Computed values

crystalline Zr3ScN4 on top of a-Al2O3
functional: r2SCAN with HSE06 band edges
remark: a learned potential made the glass; doubtful
p-SBH: 5.166 eV